HSE06 on r²SCAN geometries gives a Ga atom (bonded to 5 O; 3.98 Å from the defect) at an O vacancy (charge 0; the missing O was bonded to 1 In, 1 Ga and 1 Zn; nearest metals In at 1.8 Å, Zn at 1.9 Å, Ga at 2.3 Å, In at 2.9 Å and In at 3.5 Å) in InGaZnO$_4$ in the amorphous phase (remark: such values missed their lab check; a learned potential made the glass) a ⁷¹Ga QCC (C_Q) of -26.8 MHz.
r2SCAN predicts that a Ga atom (bonded to 4 O; 3.18 Å from the defect) at interstitial H (charge -1; as a hydroxyl; nearest metals Ga at 2.7 Å, Zn at 2.7 Å, In at 2.9 Å, In at 2.9 Å and In at 3.1 Å) in amorphous In-Ga-Zn-O (In:Ga:Zn = 2:2:1) (remark: such values missed their lab check; a learned potential made the glass; metals trap two of the electrons, and in HSE06 such forms are almost never as stable as charge +1) has a ⁷¹Ga QCC (C_Q) of -12.1 MHz and an EFG asymmetry parameter η of 0.49.